Computed values

At the PET-MAD-S 1.6 (machine-learned potential) level, PtPdCaGe2 [P4/nmm] shows a Hill-averaged shear modulus G_H of 21.36 GPa, a VRH Young's modulus of 59.45 GPa, an elastic stiffness constant C11 of 126.8 GPa, an elastic stiffness constant C12 of 53.97 GPa, an elastic stiffness constant C13 of 86.79 GPa and an elastic stiffness constant C33 of 130.1 GPa.
At the DFT-PBEsol level, YSrO2I [I4mm] shows a V/N of 22 A^3/atom.